At the DFT-HSE06 level, CsBiSeS in Cm (remark: doubtful: it includes the strain energy of another functional's geometry) shows a mixing enthalpy with respect to R3m CsBiSe₂ and R3m CsBiS₂ of 5.846 meV per atom.